Calculations on the (101) face of byströmite (MgSb$_{2}$O$_{6}$) with r2SCAN meta-GGA yield a surface energy of 1.6 J/m2.
Calculations on a (0001)-oriented Nb$_{2}$BS$_{2}$ surface (space group No. 166) with r²SCAN+rVV10 yield a surface energy of 0.2 J/m2.
With r2SCAN meta-GGA, we obtain for a (010)-oriented Al$_{5}$Si$_{18}$C$_{20}$PN$_{4}$ surface (space group No. 6) (remark: may be polar) a surface energy of 3.0 J/m2.
With r2SCAN meta-GGA, we obtain for a (001)-oriented Sc$_{5}$O$_{7}$ surface (space group No. 12) a surface energy of 1.3 J/m2.
Calculations on a (301)-oriented RbGaSe$_{2}$ surface (space group No. 140) with r2SCAN meta-GGA yield a surface energy of 0.2 J/m2.
Calculations on a (0001)-oriented AgSbTeO$_{6}$ surface (space group No. 163) with r2SCAN meta-GGA (remark: may be polar) yield a surface energy of 0.7 J/m2.
With r2SCAN meta-GGA, we obtain for a (0001)-oriented Zr$_{6}$Hg$_{6}$C$_{5}$ surface (space group No. 164) a surface energy of 0.3 J/m2.
With r2SCAN meta-GGA, we obtain for a (100)-oriented NdOs$_{4}$P$_{12}$ surface (space group No. 204) a surface energy of 1.4 J/m2.